DFT results

An O atom (bonded to 2 Ga and 2 Zn at 1.91 to 2.19 Å) in amorphous InGaZnO4 (cooled at 3 K/ps) (defect-free, quenched sample 3) was studied in LAK on r2SCAN geometries (remark: such values missed their lab check; a learned potential made the glass), where its NQCC C_Q for ¹⁷O equals -3.14 MHz.

Within HSE06 on r2SCAN geometries, an O atom (bonded to 2 In and 1 Ga; to 2 In and 2 Ga without the defect; 2.52 Å from the defect) at an O vacancy holding one H (charge -1; as H on metal; the missing O was bonded to 2 In and 1 Ga; nearest metals Ga at 1.7 Å, In at 2.3 Å, In at 2.4 Å, Ga at 3.1 Å and In at 3.2 Å) in amorphous In-Ga oxide (In:Ga = 1:1) (remark: such values missed their lab check; a learned potential made the glass; metals trap two of the electrons, and in HSE06 such forms are almost never as stable as charge +1) is found to have a NQCC C_Q for ¹⁷O of 5.00 MHz.